Simulation summary

[r2SCAN] rhombohedral Y₂InSe in R3̄m: mean density of states in a window of roughly ±0.2 eV centred on EF = 0.410 states/eV per atom, mean Fermi velocity ⟨vF⟩ = 5.380 10⁵ m/s, Drude plasma energy ħω_p averaged over directions = 3.608 eV, intraband plasma energy for polarisation parallel to the basal plane = 3.725 eV, Drude plasma energy ħω_p along the c axis = 3.362 eV, direction-averaged ρλ = 22.25 10⁻¹⁶ Ω m²
[BEEF-vdW] tetragonal SrCo₂In₂ in I4/mmm, cell parameters taken from SrIr₂In₂: mean density of states in a window of roughly ±0.2 eV centred on EF = 1.326 states/eV per atom, electron spin polarization in an energy window around EF = -61.38 %, largest atomic spin magnetic moment = 1.366 μB
[AM05] cubic MgY₂Al in Fm3̄m: mean density of states in a window of roughly ±0.2 eV centred on EF = 0.581 states/eV per atom, mean Fermi velocity ⟨vF⟩ = 3.476 10⁵ m/s
[r2SCAN] trigonal Zr₂VC₂N in P3̄m1: mean density of states in a window of roughly ±0.2 eV centred on EF = 0.221 states/eV per atom, Drude plasma energy ħω_p averaged over directions = 3.412 eV, intraband plasma energy for polarisation parallel to the basal plane = 3.816 eV, Drude plasma energy ħω_p along the c axis = 2.407 eV, direction-averaged ρλ = 21.48 10⁻¹⁶ Ω m², basal-plane ρλ = 17.30 10⁻¹⁶ Ω m²
[LAK] orthorhombic Y₂ZrIn₂ in Immm: mean density of states in a window of roughly ±0.2 eV centred on EF = 1.031 states/eV per atom
[PBEsol] tetragonal FeIr₃ in I4/mmm: mean density of states in a window of roughly ±0.2 eV centred on EF = 1.090 states/eV per atom, mean Fermi velocity ⟨vF⟩ = 3.825 10⁵ m/s, electron spin polarization in an energy window around EF = 6.47 %, largest atomic spin magnetic moment = 2.407 μB
[LDA] monoclinic Pt₆SiGe₃ in C2/m, +0.8% uniaxial deformation along [100]: mean density of states in a window of roughly ±0.2 eV centred on EF = 0.382 states/eV per atom
[r2SCAN] cubic Pt₃Al in Fm3̄m: mean density of states in a window of roughly ±0.2 eV centred on EF = 0.532 states/eV per atom, mean Fermi velocity ⟨vF⟩ = 4.662 10⁵ m/s
[PBEsol+SOC] tetragonal MnCo₃Ga₄ in P4/mmm, +2% uniaxial deformation along [001]: mean density of states in a window of roughly ±0.2 eV centred on EF = 0.564 states/eV per atom, largest atomic spin magnetic moment = 2.580 μB, maximum absolute local orbital moment = 0.026 μB
[LDA] Zn3CoN in P4/mmm, +1% uniaxial strain along [001]: mean density of states in a window of roughly ±0.2 eV centred on EF = 0.443 states/eV per atom, electron spin polarization in an energy window around EF = -5.09 %, largest atomic spin magnetic moment = 0.482 μB
[LDA] tetragonal Y₂WMo in P4mm: mean density of states in a window of roughly ±0.2 eV centred on EF = 0.918 states/eV per atom, mean Fermi velocity ⟨vF⟩ = 3.491 10⁵ m/s
[r2SCAN] hexagonal Sc₃RhAl₃Si₂ in P6̄2m: mean density of states in a window of roughly ±0.2 eV centred on EF = 0.323 states/eV per atom